triclinic As<sub>2</sub>OS<sub>2</sub> (#1) / DFT-LDA (remark: doubtful: it includes the strain energy of another functional's geometry) / formation enthalpy: -0.5 eV per atom
monoclinic GeSi<sub>5</sub>(010) surface (#11), hydrogen-terminated film, 5.8 Å thick / r2SCAN+rVV10 / calculated lowest direct bandgap: 1.705 eV
trigonal Zr<sub>2</sub>TaSiC<sub>4</sub>(11-20) surface (#156), 8.5 Å thick layer / HSE06 hybrid DFT / work function: 3.1 eV
trigonal NiRe<sub>2</sub>O<sub>8</sub> (nickel perrhenate) (#164), neutral nickel-on-rhenium antisite defect, calculated in a cell of 33 atoms / HSE06 hybrid DFT (remark: doubtful) / calculated largest energy gap near the Fermi level: 1.780 eV / calculated occupied-unoccupied gap: 1.780 eV / total spin moment m<sub>s</sub> of the cell: 7 Bohr magnetons / maximum spin magnetic moment on a single atom: 1.780 Bohr magnetons
hexagonal Mg<sub>10</sub>Zn<sub>3</sub>Ga<sub>3</sub> (#189), substitutional tin on the magnesium site (next to 3 Ga, 2 Mg and 3 Zn), on 1 of 20 sublattice sites / vdW-DF3-opt2 (remark: doubtful) / electronic density of states near the Fermi level (within about 0.4 eV): 0.340 states/eV per atom
orthorhombic In<sub>5</sub>GaAs<sub>4</sub>Sb<sub>2</sub> (#25), substitutional tin on the indium site (site 1 of 5), on 1 of 10 sublattice sites / HSE06 hybrid DFT (remark: doubtful) / ΔE<sub>sub</sub>: 1.1 eV
orthorhombic Hf<sub>5</sub>NbRu<sub>6</sub>(001) surface (#71), 6.8 Å thick layer / PET-MAD-S 1.6 (machine-learned potential) / γ<sub>surf</sub>: 2.5 J m⁻²
tetragonal HgZn<sub>2</sub>SSe<sub>2</sub> (#119) / AM05 / C<sub>13</sub>: 52.02 GPa / C<sub>33</sub>: 78.21 GPa / C<sub>44</sub>: 25.48 GPa / ν<sub>VRH</sub>: 0.354 / v<sub>L</sub> (polycrystal): 3.760 km/s / transverse wave speed c<sub>T</sub> in a polycrystalline solid: 1.789 km/s
Li2NbO3 (C2/m), (010) surface, 13.2 Å film / HSE06 hybrid DFT / calculated lowest direct bandgap: 2.156 eV
PtNi2Cu5 (I4/mmm), (100) surface, 9.0 Å film / BEEF-vdW / work function: 5.1 eV
orthorhombic InGa<sub>2</sub>Sb<sub>3</sub>(110) surface (#36), 8.6 Å thick layer / HSE06 hybrid DFT / ionization potential: 5.1 eV
MgZn4S3Te2 (R3m), (11-20) surface, 6.0 Å film / HSE06 hybrid DFT / calculated VBM–CBM gap: 3.1 eV
tetragonal Zr<sub>2</sub>TiNb<sub>2</sub>N<sub>5</sub>(110) surface (#107), 8.8 Å thick layer / DFT (PBEsol) / γ<sub>surf</sub>: 1.4 J m⁻²
orthorhombic ordered SrAg<sub>2</sub>Sb<sub>0.5</sub>As<sub>1.5</sub> (#21), substitutional tin on the arsenic site (8-fold site), on 1 of 9 sublattice sites / r2SCAN+SOC / electronic density of states near the Fermi level (within about 0.4 eV): 0.251 states/eV per atom
tetragonal Zr<sub>2</sub>TaSi<sub>2</sub>(100) surface (#127), 17.1 Å thick layer / PET-OMAD-S (machine-learned potential) / γ<sub>surf</sub>: 2.5 J m⁻²
orthorhombic Rb<sub>2</sub>TlBr<sub>3</sub>(010) surface (#71), 10.1 Å thick layer / HSE06 hybrid DFT / calculated VBM–CBM gap: 4.7 eV
tetragonal TaRu<sub>2</sub> (#141) / PET-OMAD-S (machine-learned potential) / formation enthalpy: -0.2 eV per atom
monoclinic ordered In<sub>0.5</sub>Al<sub>0.5</sub>P<sub>0.75</sub>Sb<sub>0.25</sub> (#8) / HISS / calculated VBM–CBM gap: 1.4 eV
KH2MnPO5 (Pmn21), (100) surface, 5.7 Å film / PBEsol+DMFT (remark: not the ground state) / maximum long-time d-shell magnetic moment in the paramagnetic phase: 4.847 Bohr magnetons / instantaneous d-shell moment (maximum over sites): 4.862 Bohr magnetons
Hf4Zr3N7 (C2/m), neutral Zr vacancy (site 1 of 2), 42-atom cell, from the pure elements / HSE06 hybrid DFT (remark: doubtful: it includes the strain energy of another functional's geometry) / defect formation enthalpy ΔH<sub>f</sub>: 2.4 eV
GdHg, (110)-oriented film, thickness ~13 Å, La replacing the outermost Gd atoms / r2SCAN meta-GGA / calculated VBM–CBM gap: 0.0 eV
PtPd6Ag (P4/mmm), Cu substituting for Pt, 1 in 4 / DFT (PBEsol) / a-axis lattice constant: 3.890 Å / cell parameter along the c axis: 7.790 Å / average of the 12 shortest interatomic distances from the doping site: 2.715 Å / change in average atomic volume: -0.614 %
AgAuCl4 (C2/c), sheet, 2 layers / HISS+SOC / ionization potential: 8.4 eV
orthorhombic Ti<sub>4</sub>Pd<sub>3</sub>Pt (#42) / mBEEF (remark: doubtful: it includes the strain energy of another functional's geometry) / ΔH<sub>mix</sub> relative to TiPt (Pmma) and TiPd (Pmma): -8.026 meV/atom